DFT results

compound	space group	case	functional	remark	result
3C-SiC	-	vanadium dopant on a C site, 1E20 defects/cm3 of charge +3, V shifted off its lattice site (interstitial-like, adjacent vacancy), phonon scattering by carriers not included	r2SCAN + T-matrix and Boltzmann transport	this method missed its lab check on dopants that give free carriers; the defect's scattering is probably a little low	mean phonon-defect scattering rate from the force-constant change alone (2 THz) 0.60 ns⁻¹; mean phonon-defect scattering rate from the force-constant change alone (3 THz) 4.4 ns⁻¹; mean phonon-defect scattering rate from the force-constant change alone (4 THz) 30 ns⁻¹; mean phonon-defect scattering rate from the force-constant change alone (6 THz) 160 ns⁻¹; mean phonon-defect scattering rate from the force-constant change alone (8 THz) 190 ns⁻¹; mean phonon-defect scattering rate from the force-constant change alone (12 THz) 220 ns⁻¹
w-AlN	-	Ge dopant on an Al site, N<sub>defect</sub> = 1e20 cm^-3, charge state +1, free-carrier scattering omitted	r2SCAN + T-matrix and Boltzmann transport	this method missed its lab check on dopants that give free carriers; the defect's scattering is probably a little low	mean phonon-defect scattering rate from the force-constant change alone (2 THz) 0.014 ns⁻¹; mean phonon-defect scattering rate from the force-constant change alone (3 THz) 0.085 ns⁻¹; mean phonon-defect scattering rate from the force-constant change alone (4 THz) 0.28 ns⁻¹; mean phonon-defect scattering rate from the force-constant change alone (6 THz) 1.5 ns⁻¹; mean phonon-defect scattering rate from the force-constant change alone (8 THz) 8.7 ns⁻¹; mean phonon-defect scattering rate from the force-constant change alone (12 THz) 10 ns⁻¹
C	Fd-3m	W substitutional, 1 × 10²⁰ cm⁻³ defects in the +1 charge state, 1 unpaired electron each, excluding scattering by free carriers	HSE06 (partly with r2SCAN force constants) + T-matrix and Boltzmann transport	the same calculation in r2SCAN missed its lab check on dopants that give free carriers; leaves out scattering by the defect's spin or reorientation; rough, as its electronic state depends on the k-points; the force constants are rough	mean phonon-defect scattering rate from the force-constant change alone (4 THz) 3.5 ns⁻¹; mean phonon-defect scattering rate from the force-constant change alone (6 THz) 34 ns⁻¹; mean phonon-defect scattering rate from the force-constant change alone (8 THz) 290 ns⁻¹; mean phonon-defect scattering rate from the force-constant change alone (12 THz) 330 ns⁻¹; mean phonon-defect scattering rate from the force-constant change alone (16 THz) 240 ns⁻¹; mean phonon-defect scattering rate from the force-constant change alone (24 THz) 130 ns⁻¹